formula, symmetry, case, theory, electron work function [eV]
PdAu3Al, C2/m, "(110) surface, 11.4 Å film", r²SCAN+D3(BJ)-ATM, 4.76
V₄AuAsN₂, P6̄m2, "(112̄0) surface plane, 4.5 Å film", r²SCAN+SOC, 4.41